Computed values

Formula, Space group, Theory, Remark, Result
2H-NbS2, -, rev-vdW-DF2, doubtful: a label or description may not fit the structure that was computed, energy relative to the R3m structure -0.38 meV/atom
cubic Cd3SbCl3, "Pm-3m, cubic", PET-OMat-S (machine-learned potential), -, shear modulus (Hill average) 17.16 GPa; Young's modulus (Hill average) 44.91 GPa; elastic constant C11 74.07 GPa; elastic constant C12 21.59 GPa; elastic constant C44 12.83 GPa; Poisson's ratio (Hill average) 0.308